Computed values

ScZn5Zr2 (space group No. 139), (100)-oriented surface, 6.6 Å thick layer by HISS (remark: doubtful: it includes the strain energy of another functional's geometry) → surface energy σ 1.64 J/m2
CCl2Eu2N2 (space group No. 12), (010)-oriented surface, 10.3 Å thick layer by hybrid DFT (HSE06) (remark: doubtful: it includes the strain energy of another functional's geometry) → surface energy σ 0.41 J/m2
Co3CuAl4 (space group P2/m), (110) surface, 6.9 Å film by DFT (r2SCAN) → surface energy σ 1.98 J/m2
hexagonal lanthanum oxysulphide, (11-20)-oriented surface, 6.0 Å thick layer by DFT (LDA) (remark: doubtful: it includes the strain energy of another functional's geometry) → surface energy σ 1.17 J/m2
CuSScSe2Sr (space group No. 63), (110)-oriented surface, 11.2 Å thick layer by DFT (PBEsol) → surface energy σ 0.69 J/m2
Y2PdGe (space group P21/m), (010) surface, 12.8 Å film by optB88-vdW (remark: doubtful: it includes the strain energy of another functional's geometry) → surface energy σ 1.37 J/m2
Y3Rh2Au3 (space group P-62m), (10-10) surface, 12.3 Å film by MACE-MPA-0 (machine-learned potential) → surface energy σ 1.33 J/m2
MnFe5Co2 (space group Cmm2), (010) surface, 7.9 Å film by MEAM (force field) → surface energy σ 2.18 J/m2
BiGaHf2Pt2 (space group No. 122), (110)-oriented surface, 4.5 Å thick layer by PET-MAD-S 1.6 (machine-learned potential) → surface energy σ 1.56 J/m2
CuGe2Hf2 (space group No. 12), (100)-oriented surface, 8.9 Å thick layer by DFT (LDA) (remark: doubtful: it includes the strain energy of another functional's geometry) → surface energy σ 2.12 J/m2
BaBi2Mg2 (space group No. 139), (101)-oriented surface, 4.4 Å thick layer by AM05 (remark: doubtful: it includes the strain energy of another functional's geometry) → surface energy σ 0.51 J/m2
uranium nitride chloride (space group No. 129), (100)-oriented surface, 3.8 Å thick layer by PBEsol+SOC → surface energy σ 0.68 J/m2